First-principles data

| formula | space group | system | functional | result |
|---|---|---|---|---|
| Br1 Cl3 Pd1 Tl2 | #38 | Se atom occupying a Br lattice site, 1 in 4 | DFT (r2SCAN) | net spin moment of the cell 1 μB; largest spin moment on one atom 0.393 μB |
| Al2 Cu1 Se4 | #121 | (101) surface plane, 4.8 Å film | r²SCAN+SOC | work function 6.1 eV |
| SrCuGe | P-6m2 | Fe substituting for Cu, 1 in 8 | r²SCAN+rVV10 | spin polarisation near the Fermi level 6.47 %; net spin moment of the cell 2.684 μB; largest spin moment on one atom 2.844 μB |
| S3 Se3 Ti1 Zr2 | #8 | ultrathin sheet, 1 layer | rVV10 | energy of formation -1.3 eV/atom |